Calculated properties

1. ZnS [P3m1]: vdW-DF-cx calculated band gap 2.36 eV [expt.: ZnS (β, F-43m): band gap = 3.6 eV (0 K)]
2. tetragonal ZrO2, +2% [100] uniaxial strain: GW (G₀W₀@PBE) calculated band gap 5.42 eV [expt.: unstrained ZrO2 (tetragonal, P42/nmc): band gap = 5.8 eV]
3. SnBrI [P3m1]: HSE06@PBE calculated band gap 2.54 eV
4. BiAg2NaS4 [I-42m]: RPBE calculated band gap 0.00 eV
5. zinc-blende AlP [F-43m], fixed GaP cell: GW (G₀W₀@PBE) calculated band gap 2.36 eV [expt.: unstrained AlP (zincblende, F-43m): band gap = 2.41 eV (300 K, indirect)]
6. Nb2Pd3S8 [Pbam], biaxially strained by -0.75% in the (001) plane: rev-vdW-DF2 calculated band gap 0.64 eV
7. CuY2NaS4 [Cmcm]: r2SCAN+rVV10 calculated band gap 1.13 eV
8. layered hexagonal AlN: HSE06@PBE calculated band gap 4.52 eV [expt.: AlN (P63mc): band gap = 6.0 eV (direct)]
9. Bi2TiAlO6 [P4/mmm]: revPBE calculated band gap 0.00 eV
10. GaInAsSb [Pmm2], -1.5% [010] uniaxial strain: DFT (PBE) calculated band gap 0.00 eV
11. AlGa2As3 [Imm2], biaxially strained by +1.5% in the (001) plane: HSE06@PBE calculated band gap 1.38 eV
12. Mo2TaZrSi4 [Pmm2]: DFT (r2SCAN) calculated band gap 0.00 eV